First-principles data

Calculations on KMnBr4 [P-1] with r2SCAN+U+rVV10 shifted to the HSE06 gap yield a theoretical onset energy in excess of the band gap Eg of 0.12 eV, a direct optical absorption onset E_onset at 10 μm⁻¹ of 1.55 eV, an α_dir(589 nm) of 15 per μm and an ideal solar conversion efficiency of a 0.5 micron thick PV cell without phonon-assisted absorption of 29.2 %.
Calculations on Ra2CeNbO6 [C2/m] with r2SCAN+U shifted to the HSE06 gap yield a theoretical onset energy in excess of the band gap Eg of 2.71 eV, a direct optical absorption onset E_onset at 10 μm⁻¹ of 5.83 eV, an α_dir(589 nm) of 0.17 per μm and an ideal solar conversion efficiency of a 0.5 micron thick PV cell without phonon-assisted absorption of 3.6 %.
Calculations on TlCdFe2Br8 [P1] with r2SCAN+U+rVV10 shifted to the HSE06 gap yield a theoretical onset energy in excess of the band gap Eg of 0.16 eV, a direct optical absorption onset E_onset at 10 μm⁻¹ of 2.99 eV, an α_dir(589 nm) of 0.00 per μm and an ideal solar conversion efficiency of a 0.5 micron thick PV cell without phonon-assisted absorption of 17.2 %.
Calculations on Ni4Mo4O17(O2) [P1] with r2SCAN+U shifted to the HSE06 gap yield a theoretical onset energy in excess of the band gap Eg of 0.01 eV, a direct optical absorption onset E_onset at 10 μm⁻¹ of 4.99 eV, an α_dir(589 nm) of 0.00 per μm and an ideal solar conversion efficiency of a 0.5 micron thick PV cell without phonon-assisted absorption of 12.6 %.
Calculations on LiSrSmS3 [C2/m] with r2SCAN shifted to the HSE06 gap (remark: 4f levels left out) yield a theoretical onset energy in excess of the band gap Eg of 0.63 eV, a direct optical absorption onset E_onset at 10 μm⁻¹ of 3.65 eV, an α_dir(589 nm) of 0.00 per μm and an ideal solar conversion efficiency of a 0.5 micron thick PV cell without phonon-assisted absorption of 3.9 %.
With r2SCAN+rVV10 shifted to the HSE06 gap, we obtain for C28H26N4O6 [P-1] a theoretical onset energy in excess of the band gap Eg of 0.43 eV, a direct optical absorption onset E_onset at 10 μm⁻¹ of 3.76 eV, an α_dir(589 nm) of 0.00 per μm and an ideal solar conversion efficiency of a 0.5 micron thick PV cell without phonon-assisted absorption of 0.4 %.
With r2SCAN shifted to the HSE06 gap, we obtain for HgZnS2 [Pmn21] a theoretical onset energy in excess of the band gap Eg of 0.11 eV, a direct optical absorption onset E_onset at 10 μm⁻¹ of 2.95 eV, an α_dir(589 nm) of 5.1 per μm and an ideal solar conversion efficiency of a 0.5 micron thick PV cell without phonon-assisted absorption of 27.9 %.
Calculations on TlHg3Sb2Br3 [Pbcm] with r2SCAN+rVV10 shifted to the HSE06 gap yield a theoretical onset energy in excess of the band gap Eg of 0.31 eV, a direct optical absorption onset E_onset at 10 μm⁻¹ of 2.39 eV, an α_dir(589 nm) of 1.5 per μm and an ideal solar conversion efficiency of a 0.5 micron thick PV cell without phonon-assisted absorption of 21.1 %.
Calculations on Cs2Ca2BiAs [P4mm] with r2SCAN shifted to the HSE06 gap + SOC yield a theoretical onset energy in excess of the band gap Eg of 0.24 eV, a direct optical absorption onset E_onset at 10 μm⁻¹ of 2.30 eV, an α_dir(589 nm) of 5.7 per μm and an ideal solar conversion efficiency of a 0.5 micron thick PV cell without phonon-assisted absorption of 25.5 %.
With r2SCAN shifted to the HSE06 gap + SOC, we obtain for CsAu3Te2 [P-3m1] a theoretical onset energy in excess of the band gap Eg of 0.20 eV, a direct optical absorption onset E_onset at 10 μm⁻¹ of 2.78 eV, an α_dir(589 nm) of 0.00 per μm and an ideal solar conversion efficiency of a 0.5 micron thick PV cell without phonon-assisted absorption of 12.3 %.
Calculations on Mn7V5O16 [P21/c] with r2SCAN+U shifted to the HSE06 gap yield a theoretical onset energy in excess of the band gap Eg of 0.04 eV, a direct optical absorption onset E_onset at 10 μm⁻¹ of 2.02 eV, an α_dir(589 nm) of 13 per μm and an ideal solar conversion efficiency of a 0.5 micron thick PV cell without phonon-assisted absorption of 27.2 %.
Calculations on Rb2Na2ThTe4 [C2/m] with r2SCAN+rVV10 shifted to the HSE06 gap yield a theoretical onset energy in excess of the band gap Eg of 0.24 eV, a direct optical absorption onset E_onset at 10 μm⁻¹ of 2.98 eV, an α_dir(589 nm) of 0.11 per μm and an ideal solar conversion efficiency of a 0.5 micron thick PV cell without phonon-assisted absorption of 15.2 %.
With r2SCAN+U+rVV10 shifted to the HSE06 gap, we obtain for Rb2MnI2Cl4 [I4/mmm] a theoretical onset energy in excess of the band gap Eg of 0.67 eV, a direct optical absorption onset E_onset at 10 μm⁻¹ of 1.85 eV, an α_dir(589 nm) of 43 per μm and an ideal solar conversion efficiency of a 0.5 micron thick PV cell without phonon-assisted absorption of 12.3 %.
With r2SCAN+rVV10 shifted to the HSE06 gap, we obtain for BiS2 (bismuth disulfide) [C2/m] a theoretical onset energy in excess of the band gap Eg of 0.39 eV, a direct optical absorption onset E_onset at 10 μm⁻¹ of 2.53 eV, an α_dir(589 nm) of 0.36 per μm and an ideal solar conversion efficiency of a 0.5 micron thick PV cell without phonon-assisted absorption of 15.6 %.
With r2SCAN+rVV10 shifted to the HSE06 gap, we obtain for Sr5As3H [P63/mcm] a theoretical onset energy in excess of the band gap Eg of 0.53 eV, a direct optical absorption onset E_onset at 10 μm⁻¹ of 2.51 eV, an α_dir(589 nm) of 2.3 per μm and an ideal solar conversion efficiency of a 0.5 micron thick PV cell without phonon-assisted absorption of 20.0 %.
With r2SCAN+rVV10 shifted to the HSE06 gap, we obtain for Li2SmHoTe4 [P2/m] (remark: 4f levels left out) a theoretical onset energy in excess of the band gap Eg of 1.24 eV, a direct optical absorption onset E_onset at 10 μm⁻¹ of 2.76 eV, an α_dir(589 nm) of 0.12 per μm and an ideal solar conversion efficiency of a 0.5 micron thick PV cell without phonon-assisted absorption of 7.2 %.
With r2SCAN shifted to the HSE06 gap, we obtain for Li2Ag(CO3)2 [P-1] a theoretical onset energy in excess of the band gap Eg of 0.11 eV, a direct optical absorption onset E_onset at 10 μm⁻¹ of 2.73 eV, an α_dir(589 nm) of 0.00 per μm and an ideal solar conversion efficiency of a 0.5 micron thick PV cell without phonon-assisted absorption of 14.4 %.
With r2SCAN+rVV10 shifted to the HSE06 gap, we obtain for C4O8N8Cl4 [P21/c] a theoretical onset energy in excess of the band gap Eg of 0.04 eV, a direct optical absorption onset E_onset at 10 μm⁻¹ of 3.38 eV, an α_dir(589 nm) of 0.00 per μm and an ideal solar conversion efficiency of a 0.5 micron thick PV cell without phonon-assisted absorption of 4.0 %.
Calculations on K2VI4Br2 [C2/m] with r2SCAN+U+rVV10 shifted to the HSE06 gap yield a theoretical onset energy in excess of the band gap Eg of 0.25 eV, a direct optical absorption onset E_onset at 10 μm⁻¹ of 1.45 eV, an α_dir(589 nm) of 9.5 per μm and an ideal solar conversion efficiency of a 0.5 micron thick PV cell without phonon-assisted absorption of 26.6 %.
Calculations on Cs4AmO4 [C2/m] with r2SCAN shifted to the HSE06 gap yield a theoretical onset energy in excess of the band gap Eg of 0.01 eV, a direct optical absorption onset E_onset at 10 μm⁻¹ of 3.56 eV, an α_dir(589 nm) of 1.1 per μm and an ideal solar conversion efficiency of a 0.5 micron thick PV cell without phonon-assisted absorption of 21.7 %.
Calculations on CaSnS2 [P21/c] with r2SCAN shifted to the HSE06 gap yield a theoretical onset energy in excess of the band gap Eg of 0.16 eV, a direct optical absorption onset E_onset at 10 μm⁻¹ of 1.87 eV, an α_dir(589 nm) of 15 per μm and an ideal solar conversion efficiency of a 0.5 micron thick PV cell without phonon-assisted absorption of 27.6 %.
With r2SCAN shifted to the HSE06 gap, we obtain for GaAlAsP [R3m] a theoretical onset energy in excess of the band gap Eg of 0.17 eV, a direct optical absorption onset E_onset at 10 μm⁻¹ of 3.22 eV, an α_dir(589 nm) of 0.14 per μm and an ideal solar conversion efficiency of a 0.5 micron thick PV cell without phonon-assisted absorption of 15.1 %.
Calculations on Bi2MgTiO6 (bismuth magnesium titanate) [P4mm] with r2SCAN shifted to the HSE06 gap + SOC yield a theoretical onset energy in excess of the band gap Eg of 0.90 eV, a direct optical absorption onset E_onset at 10 μm⁻¹ of 3.19 eV, an α_dir(589 nm) of 0.00 per μm and an ideal solar conversion efficiency of a 0.5 micron thick PV cell without phonon-assisted absorption of 3.1 %.
With r2SCAN+U+rVV10 shifted to the HSE06 gap, we obtain for CaFe2I8 [C2/m] a theoretical onset energy in excess of the band gap Eg of 0.04 eV, a direct optical absorption onset E_onset at 10 μm⁻¹ of 2.29 eV, an α_dir(589 nm) of 0.00 per μm and an ideal solar conversion efficiency of a 0.5 micron thick PV cell without phonon-assisted absorption of 19.1 %.